Computed values

Q: What does DFT-r2SCAN give for monoclinic K3LiO6Pu2 [C2/m]?
A: The electron effective mass is 13.00 m0.